First-principles data

- gaseous TaF5(OMe2)⁺, doublet, in loosely held pieces, cation of: (dimethyl ether)pentafluorotantalum: ωB97X-D3(BJ) closest Ta-F distance 1.836 Å, r(Ta-O) 4.534 Å